DFT results

compound  symmetry  system  functional  remark  result
rubidium hydrogen selenate  P1, No. 1  F_O center (site 5 of 12), x_F = 8.33%  DFT-HSE06  doubtful: two programs disagree under PBEsol  lattice constant b 7.996 Å; mean distance from the doped site to its nearest neighbour 0.986 Å
Cr8Ni  C2/m, No. 12  -  DFT-r2SCAN  -  lattice constant b 8.429 Å; lattice constant c 2.840 Å; density 7.814 g/cm³; mean distance to the nearest neighbour 2.402 Å; mean distance from Ni to its 8 nearest neighbours 2.484 Å
LiH2N  C2/c, No. 15  -  HSE06+D3  doubtful: two programs disagree under rVV10  lattice constant b 10.27 Å
Sc2Hf2Ir3  C2/m  -  DFT-r2SCAN  -  lattice constant b 4.536 Å; lattice constant c 7.908 Å; density 12.80 g/cm³; mean distance to the nearest neighbour 2.758 Å; mean distance from Hf to its 7 nearest neighbours 2.770 Å
copper germanium telluride  Cm, No. 8  -  DFT-r2SCAN  -  lattice constant b 12.65 Å; lattice constant c 4.289 Å
tetrapotassium divanadate  C2/m, No. 12  Se_O center (site 1 of 3), x_Se = 14.3%  DFT-HSE06  -  lattice constant b 6.440 Å; lattice constant c 8.206 Å; mean distance from the doped site to its 2 nearest neighbours 2.433 Å; change in volume per atom 17.24 %
Na2PbI4  Cmmm, No. 65  Sb_Pb center, substituted fraction x = 1/4  DFT-r2SCAN  doubtful  lattice constant b 12.94 Å
vanadia  P21/c, No. 14  N_O center (site 3 of 3), x_N = 10%  rVV10  -  lattice constant b 5.682 Å; mean distance from the doped site to its 2 nearest neighbours 1.811 Å
MgV2O6  C2/m  Br substituting for O (2-fold site), 1 in 36  DFT-PBEsol  -  lattice constant b 3.496 Å
KHO  P21/c, No. 14  Cs_K center, substituted fraction x = 1/24  DFT-HSE06  -  lattice constant b 3.987 Å; mean distance from the doped site to its 9 nearest neighbours 2.932 Å
TaVSe5  Pmn21  -  HSE06+D3  doubtful: two programs disagree under rev-vdW-DF2  lattice constant b 6.447 Å
Ag2HgSiSSe3  Cm, No. 8  Te_S center, substituted fraction x = 1/4  DFT-r2SCAN  -  lattice constant b 8.258 Å; lattice constant c 7.253 Å; mean distance from the doped site to its nearest neighbour 2.506 Å; change in volume per atom 2.592 %
BaAuSn  Cmcm  -  DFT-PBEsol  doubtful: the k-mesh, or the interpolation on it, may be too coarse  lattice constant b 8.089 Å
NaH2S2O4  C2  Te substituting for S (3-fold site), 1 in 8  DFT-r2SCAN  doubtful  lattice constant b 6.411 Å
LiZrCu2Au2  Imm2, No. 44  -  DFT-r2SCAN  doubtful  lattice constant b 5.459 Å
monazite lanthanum(III) phosphate  -  Cl_O center (site 2 of 4), substituted fraction x = 1/16  DFT-HSE06  doubtful: two programs disagree under PBEsol  lattice constant b 8.217 Å; mean distance from the doped site to its nearest neighbour 2.797 Å
KTeOF3  P21  In substituting for Te, 25% In  DFT-PBEsol  doubtful  lattice constant b 5.026 Å; lattice constant c 7.696 Å; change in volume per atom 0.289 %
InAl5Sb6  Cm  Te substituting for Sb (site 6 of 6), 1 in 18  DFT-r2SCAN  doubtful  lattice constant b 4.430 Å; lattice constant c 10.50 Å
Nd2Ni2Al  Immm  -  DFT-PBEsol  -  lattice constant b 5.289 Å; density 7.674 g/cm³; mean distance to the nearest neighbour 2.661 Å
thortveitite-type In2Ge2O7  C2/m  Ta substituting for In, 25% Ta  DFT-r2SCAN  doubtful  lattice constant b 8.809 Å
AgNCO  Cmcm, No. 63  Fe_Ag center, substituted fraction x = 1/8  r2SCAN+rVV10  -  lattice constant b 10.71 Å; lattice constant c 5.765 Å; mean distance from the doped site to its 2 nearest neighbours 1.991 Å; change in volume per atom -2.889 %
Ag2GeS3  Cc, No. 9  Pb_Ag center (site 1 of 2), substituted fraction x = 1/12  DFT-PBEsol  -  lattice constant b 12.00 Å; lattice constant c 6.785 Å; mean distance from the doped site to its 4 nearest neighbours 2.803 Å; change in volume per atom 2.251 %
Li2CoSnS4  Pc, No. 7  Zn_Li center (site 2 of 2), substituted fraction x = 1/8  DFT-r2SCAN  doubtful  lattice constant b 6.742 Å
Fe5Ga3  Cmmm, No. 65  Ru_Fe center (site 1 of 3), x_Ru = 20%  DFT-r2SCAN  doubtful  lattice constant b 7.578 Å